| formula | case | theory | remark | core-level Ru 3d5/2 binding energy (from the Fermi level, calibrated to one measured line) [eV] | core-level Ru 3d5/2 binding-energy shift (relative to the substrate's own line) [eV] |
|---|---|---|---|---|---|
| bare Ru(0001) | surface Ru atom (bonded to 9 Ru, and to Ti and I of the adsorbate; level with the adsorbate-free surface's top heavy atom; one of 3 alike) beside reacted TiI4 (split into I3Ti (on Ru) and I (on Ru)), coverage 0.99 per nm² | PBEsol ΔSCF on r²SCAN+rVV10 geometries | its lab check passed, but had no case like this; other products may be lower | 279.71 | -0.28 |